We ran r2SCAN, against HSE06's band edges on a Hg dopant on an Ir site in monoclinic Ir3Si5 (P2_1/c) and found that its donor CTL below the CB minimum is 0.19 eV, its acceptor energy level EA measured from the top of the valence band is 1.30 eV and its distance of the deepest charge transition level from the closer band edge is 0.56 eV.
We ran r2SCAN, against HSE06's band edges on a Pb dopant on a Ca site in hexagonal CaOSZn (P6_3mc) and found that its donor CTL below the CB minimum is 3.31 eV, its distance of the deepest charge transition level from the closer band edge is 0.73 eV, its defect luminescence band maximum is 2.74 eV and its classical carrier capture barrier ΔEb is 3.29 eV.
When a Fe dopant on an Al site in orthorhombic Al2HfO5 (Cmcm) is calculated with r2SCAN, against HSE06's band edges, the donor CTL below the CB minimum is 4.71 eV, the acceptor energy level EA measured from the top of the valence band is 3.90 eV and the distance of the deepest charge transition level from the closer band edge is 2.92 eV.
We ran r2SCAN, against HSE06's band edges on an As dopant on a Si site in pure-silica zeolite A (O2Si) and found that its donor CTL below the CB minimum is 3.73 eV, its acceptor energy level EA measured from the top of the valence band is 4.11 eV and its distance of the deepest charge transition level from the closer band edge is 3.64 eV.
We ran r2SCAN+rVV10, against HSE06's band edges on Mn on Sn's site in MgCdSn2As4 (I-4) and found that its donor CTL below the CB minimum is 0.79 eV and its distance of the deepest charge transition level from the closer band edge is 0.41 eV.
We ran r2SCAN+rVV10, against HSE06's band edges on Cd in an interstitial position in orthorhombic As4S3 (Pnma) (remark: relaxed again to a volume 9% larger than its try's) and found that its donor CTL below the CB minimum is 0.96 eV, its acceptor energy level EA measured from the top of the valence band is 2.21 eV and its distance of the deepest charge transition level from the closer band edge is 0.96 eV.
We ran r2SCAN, against HSE06's band edges on a N vacancy in orthorhombic Hf3N2O3 (Cmcm) and found that its donor CTL below the CB minimum is 0.71 eV, its acceptor energy level EA measured from the top of the valence band is 3.95 eV and its distance of the deepest charge transition level from the closer band edge is 2.03 eV.
We ran a hydrogen-like model (on r2SCAN's band mass) on Li in an interstitial position in orthorhombic MgS3Zn2 (Cmc2_1) (remark: a hydrogen-like estimate) and found that its donor CTL below the CB minimum is 0.05 eV and its distance of the deepest charge transition level from the closer band edge is 0.05 eV.